| Compound | Symmetry | Case | Method | Remark | E_surf with the bulk solid and H2 molecules as reference states [J/m^2] |
|---|---|---|---|---|---|
| ordered Sn0.5Ge0.25Si0.25(010) surface | P21/m, #11 | H-passivated thin film, t = 8.6 Å | DFT-LDA | doubtful: it includes the strain energy of another functional's geometry | 0.328 |